First-principles data

HSE06 predicts that a germanium-for-aluminum substitution complexed with a lanthanum-for-aluminum substitution in sapphire (Al2O3) (charge 0, spin 1/2, about C1 symmetry, nucleus: Ge with 6 O at 1.94 to 2.15 Å, part of the defect and with the most spin) (remark: this charge is never the stable one) has an e²qQ/h of ⁷³Ge of 19.4 MHz, an electric field gradient asymmetry parameter of 0.45, an integrated spin magnetization in the atom's Voronoi volume of 0.404 electrons, a spin-up minus spin-down s occupation in the atom's PAW sphere of 0.397 electrons and a N_p↑ − N_p↓ in the atom's PAW sphere of 0.022 electrons.
r²SCAN on HSE06 geometries gives a zinc-for-germanium substitution in rutile GeO2 in P42/mnm, #136 (charge -1, spin 1/2, about D2h symmetry, nucleus: Ge with 6 O at 1.87 to 1.91 Å, 5.32 Å from the atom with the most spin, mean of 4 alike) an e²qQ/h of ⁷³Ge of 16.5 MHz and an integrated spin magnetization in the atom's Voronoi volume of -0.001 electrons.
r²SCAN on HSE06 geometries predicts that an iron-for-gallium substitution complexed with a germanium-for-gallium substitution in GaN (charge +1, spin 5/2, about Cs symmetry, nucleus: Ge with 4 N at 1.88 Å, part of the defect, 3.2 Å from the atom with the most spin) has an e²qQ/h of ⁷³Ge of -2.44 MHz and an integrated spin magnetization in the atom's Voronoi volume of 0.009 electrons.
HSE06 predicts that a germanium-for-silicon substitution complexed with a copper interstitial defect in low quartz (SiO2) (charge 0, spin 1/2, about C1 symmetry, nucleus: Ge with 4 O at 1.76 to 2.09 Å and 1 Cu at 2.33 Å, part of the defect, 2.33 Å from the atom with the most spin) (remark: this charge is never the stable one) has an e²qQ/h of ⁷³Ge of 42.1 MHz, an electric field gradient asymmetry parameter of 0.37, an integrated spin magnetization in the atom's Voronoi volume of 0.261 electrons, a spin-up minus spin-down s occupation in the atom's PAW sphere of 0.122 electrons, a N_p↑ − N_p↓ in the atom's PAW sphere of 0.082 electrons and a d-orbital spin population in the atom's PAW sphere of 0.008 electrons.